Simulation summary

DFT (r2SCAN) run on WSi [P4/nmm] finished: C11 = 408 GPa, C12 = 175 GPa, C13 = 168 GPa, C33 = 479 GPa, C44 = 225 GPa, C66 = 236 GPa
DFT (r2SCAN) run on La5Si2Sb [I4/mcm] finished: closest Si–Si contact distance = 2.60 Å, shortest La–Si bond length = 3.13 Å, shortest La–Sb bond length = 3.42 Å
DFT (r2SCAN) run on base-centered orthorhombic (BCO) nitinol finished: partial DOS of Ti 3d states at EF per eV and Ti atom = 0.44, partial DOS of Ni 3d states at EF per eV and Ni atom = 0.17
DFT (r2SCAN) run on UFrSbO6 [Imma] finished: shortest Sb–O bond length = 1.96 Å, shortest U–O bond length = 2.05 Å, shortest Fr–O bond length = 3.26 Å